First-principles data

The (10-10) surface of Mg2SnZn3S3Se3 (space group P31m) (6.0 Å film) was studied in HSE06@PBE, where its calculated band gap equals 1.92 eV. A neutral C interstitial in AgPb (space group Pm-3m) (32-atom cell, Ag-rich) was studied in DFT-LDA (remark: doubtful: it includes the strain energy of another functional's geometry), where its formation energy equals 3.88 eV. Within r2SCAN+D3(BJ)-ATM, the (11-20) surface of CsCd4P3 (space group R-3m) (4.3 Å film) is found to have an ionization energy of 3.34 eV. Mg3CdHg5Zn3S12 (space group P31m) was studied in GGA-PBEsol, where its lattice constant a equals 6.954 Å and its lattice constant c equals 13.21 Å.